r²SCAN run on CaHgSn in P63mc, no. 186 finished: CIELAB lightness L* = 84, color coordinate a* = -4, CIELAB b* (+ yellow, − blue) = -2, C* value in CIELAB color space = 4